1. ordered Cs₀.₅K₀.₅NaS [P4mm, no. 99]: MS0 formation energy per atom -1.21 eV atom⁻¹
2. Sn₂Cu₂Ni [P-6m2, no. 187]: PBEsol formation energy per atom -0.13 eV atom⁻¹